First-principles data

formula & space group & functional & result \\
\hline
Fe$_{2}$Ti$_{3}$Sn(PO$_{4}$)$_{6}$ & P1, #1 & hybrid DFT (HSE06) & theoretical smallest direct gap 1.41 eV; theoretical energy gap including spin-orbit interaction 1.41 eV \\
IrSBr & Pmmn & hybrid DFT (HSE06) & theoretical smallest direct gap 1.15 eV; theoretical energy gap including spin-orbit interaction 1.22 eV; theoretical lowest direct bandgap including spin-orbit interaction 1.29 eV \\